Calculated properties

Compound  Symmetry  Case  Functional  Remark  Result
the gas-phase insertion MoO2F2 + SiH2 → MoO2(SiH2F)F  -  -  collision theory for hard spheres 5 Å across  not checked against measurements; no saddle was found, and the real rate may be far lower; may be far slower at low pressure  base-10 logarithm of an upper limit to the limiting high-pressure rate constant k_∞ in cm³ molecule⁻¹ s⁻¹ at 100 °C -9.4; base-10 logarithm of an upper limit to the limiting high-pressure rate constant k_∞ in cm³ molecule⁻¹ s⁻¹ at 200 °C -9.3; base-10 logarithm of an upper limit to the limiting high-pressure rate constant k_∞ in cm³ molecule⁻¹ s⁻¹ at 300 °C -9.3; base-10 logarithm of an upper limit to the limiting high-pressure rate constant k_∞ in cm³ molecule⁻¹ s⁻¹ at 400 °C -9.2
gas-phase reaction In(NEtMe) → InH + MeN=CHMe  -  -  ωB97M(2)//PBE0-D3(BJ)  not checked against measurements  enthalpy of reaction at 298 K 132.2 kJ mol⁻¹
CH2F2 on clean anatase TiO2(101)  -  coverage 0.86 per nm², intact  r²SCAN+rVV10  -  deformation energy of the surface 0.07 eV; adsorbate preparation energy 0.05 eV; interaction energy of the strained adsorbate and surface in the distortion/interaction analysis -0.71 eV; nonlocal correlation contribution to the adsorption energy (dispersion) -0.17 eV; adsorption ΔZPE 0.03 eV; highest harmonic wavenumber of the adsorbate 3170 1/cm
one Ta atom on substrate-free monolayer 1H-WS2 with a W-centred vacancy complex that includes all six S neighbours, three from each face  -  where it lands  r²SCAN+rVV10  this method missed its lab check  perpendicular distance from the mid-plane of the sheet 0.51 Å
In-Ga-Zn oxide (amorphous, 2:1:3 metal atomic ratio)  -  O atom (bonded to 1 In and 3 Zn; 3.20 Å from the defect) at an O vacancy (charge 0; the missing O was bonded to 1 In and 2 Zn; nearest metals In at 1.2 Å, Zn at 2.3 Å, Zn at 2.4 Å, In at 3.0 Å and Zn at 3.1 Å)  LAK on r²SCAN geometries  such values missed their lab check; a learned potential made the glass; includes a lasting rearrangement of the glass  ¹⁷O C_Q -1.38 MHz
amorphous Zr2Al2O7  -  one He atom  PBE0-D3(BJ) on r²SCAN+rVV10 geometries  not checked against measurements; a learned potential made the glass  median E_a for permeation (highest transition state on the easiest route through the glass vs. the free gas, n = 5 cells) 1.94 eV; activation energy for diffusion, from the most stable site to the top of the easiest path through the glass (median of 5 cells) 1.58 eV
Al2O3 (amorphous, 7.2 surface OH per nm²)  -  surface O atom (bonded to H and Al, and to Si of the adsorbate; 0.1 Å below the adsorbate-free surface's top heavy atom) beside intact adsorbed Si2Cl6, coverage 0.90 per nm²  r²SCAN+rVV10  one small patch, and a learned potential made the glass; the surface is metastable, as it has a lower form; a bond of the surface opens  r(O-H) 0.97 Å; r(O-Al) 1.89 Å; bond length between surface O and adsorbate Si 1.74 Å
otherwise clean silicon(111)-2×2 with adatoms  -  reaction Br* + H* → HBr(g) (recombinative desorption) at an adatom and the nearest rest atom (Si-Br and Ge-H), 1.54 nm² cell  r²SCAN+rVV10  -  ΔZPE of reaction (to separated products) -0.09 eV
4H-silicon carbide  P63mc  Zr-for-C substitution (ZrC), 4H polytype, quasi-cubic (k) C site, charge +1, 1 unpaired electron, Zr relaxed off the site, no free-carrier scattering, 1e20 defects/cm³, averaged over directions  r²SCAN + T-matrix and Boltzmann transport  this method missed its lab check on dopants that give free carriers; the defect's scattering is probably a little low; leaves out scattering by the defect's spin or reorientation  lattice thermal conductivity κ_L at 200 K 218 W/m-K; lattice thermal conductivity κ_L at 400 K 100 W/m-K; lattice thermal conductivity κ_L at 600 K 70.7 W/m-K
gaseous Ga2Br6 in the saturated vapor over solid Ga2Br6  -  molecular crystal, space group P21/c, 2 formula units per primitive cell  r²SCAN+rVV10//rev-vdW-DF2  the same calculation in rev-vdW-DF2 missed its lab check on differences between like compounds; melting and decomposition are ignored; a very soft mode may overstate the entropy and pressure  mol. frac. at temp. where VP is 1 Torr 0.95
hcp Ru  P63/mmc  Mo migration by the vacancy mechanism, path: the lowest for long-range travel, on Ru's site, paired with a vacancy of Ru  r2SCAN  a rival form or path lies close; the same calculation in PBEsol missed its lab check  migration volume (positive if pressure raises the barrier) 2.9 Å3; strain derivative of the migration barrier for biaxial strain in the (001) plane (tensile positive) -79 meV/%; lower limit over orientations of the slope of hopping barrier versus tensile strain, uniaxial loading along [100] -62 meV/%; max. dE_m/dε over orientations (uniaxial stress ∥ [100], tensile ε > 0) 25 meV/%
ZrO2, tetragonal, S.G. P42/nmc, cation sites 12.5% In and 12.5% Ta  -  stress-free, one quasi-random Zr24In4Ta4O64 cell  r²SCAN+rVV10  -  Born effective charge Z* of In (average) 3.64 e; Born effective charge Z* of Zr (average) 5.43 e; Born effective charge Z* of Ta (average) 6.18 e; Born effective charge Z* of O (average) -2.65 e
In-Ga-Zn oxide (amorphous, 3:1:2 metal atomic ratio)  -  In atom (bonded to 4 O; to 6 O without the defect; 2.50 Å from the defect) at interstitial H (charge +1; as a hydroxyl; nearest metals In at 2.5 Å, Zn at 2.5 Å, Zn at 2.5 Å, Ga at 2.7 Å and Ga at 3.0 Å)  LAK on r²SCAN geometries  such values missed their lab check, which had only other elements; a learned potential made the glass  ¹¹⁵In C_Q 122 MHz
In-Ga-Zn oxide (amorphous, 1:1:2 metal atomic ratio)  -  Zn atom (bonded to 4 O; 2.75 Å from the defect) at an O vacancy (charge +2; the missing O was bonded to 1 In, 1 Ga and 2 Zn; nearest metals Zn at 2.4 Å, In at 2.5 Å, Zn at 2.7 Å, Zn at 2.9 Å and Ga at 3.0 Å)  HSE06 on r²SCAN geometries  such values missed their lab check; a learned potential made the glass; includes a lasting rearrangement of the glass  ⁶⁷Zn NMR quadrupolar coupling parameter C_Q 36.0 MHz
amorphous InGaZnO4 (a-InGaZnO4)  -  O atom (neighbours Zn at 1.94 Å (which has 4 O), Zn at 1.95 Å (4 O), In at 2.11 Å (5 O), Zn at 2.33 Å (5 O)), defect-free, quenched sample 1, 1 eV broadening, energy scale calibrated to ZnO's measured peak  LAK with a full core hole on r²SCAN geometries  such values missed their lab check; a learned potential made the glass  onset energy of the oxygen K-edge NEXAFS spectrum at the 0.25 Mb level 531.76 eV; E_centroid (O K-edge XAS, 528–548 eV) 538.18 eV; 1st peak energy in O K-XANES (of 2 peaks) 534.9 eV; energy of the 2nd of 2 maxima in the oxygen K-edge X-ray absorption spectrum 542.8 eV
aqueous Si-N bond rupture in the Si(NHSiH3)(OSiH3)(OH)-NHSiH3 cluster model of Si oxynitride with H3PO4 as the etching species  -  3 further explicit waters, etchant at 1 mol/L, associative path  PBE0-D3(BJ)/SMD//B3LYP-D4  this method missed its lab check; ωB97M-V's Si-N barriers are far below those from measured etch rates  maximum Gibbs energy rise from the reactants or any minimum to a later transition state at 25 °C 44.9 kJ mol⁻¹; log10 of the reaction rate per bond in 1/s from the Eyring equation at 25 °C with 1 M etchant 4.9